- CdZr4N3 (space group #194): DFT (r2SCAN) E_form -1.50 eV per atom
- LaPaNi2Si2 (space group #164): DFT (r2SCAN) E_form -0.75 eV per atom
- MgTi4C2N3 (space group #71): DFT (r2SCAN) E_form -1.43 eV per atom
- Zr2CS (space group #166): DFT (r2SCAN) E_form -1.48 eV per atom
- double perovskite Ba2CaOsO6: DFT (PBEsol) E_form -2.38 eV per atom
- Ac2AsN (space group P21/m): DFT (r2SCAN) E_form -1.48 eV per atom
- Lu2BiSc(BO3)4 (space group #1): DFT (r2SCAN) E_form -2.96 eV per atom
- Be31GeTe32 (space group #215): DFT (r2SCAN) E_form -0.43 eV per atom
- CuIn4Nb5O20 (space group P2/c): DFT (r2SCAN) E_form -2.37 eV per atom
- TlErZnS3 (space group #166): r2SCAN+rVV10 E_form -1.45 eV per atom
- zinc-blende CdO: r2SCAN+rVV10 E_form -1.18 eV per atom; vs expt.: CdO (monteponite, Fm-3m): formation enthalpy = -258.2 kJ/mol
- Y7Cu16Sc8AsTe32 (space group #8): HSEsol E_form -0.97 eV per atom